1. monoclinic TiGdO3Cl [C2/m, No. 12]: DFT-r2SCAN formation energy from the elements -3.37 eV atom⁻¹